1. interstitial H in amorphous In-Ge oxide (In:Ge = 5:1), 155-atom sample no. 5: r²SCAN (remark: a learned potential made the glass; the activation energy is too high, to judge by measurements on In-Ga-Zn oxides) long-range migration barrier from the deepest site (charge +1) 1.15 eV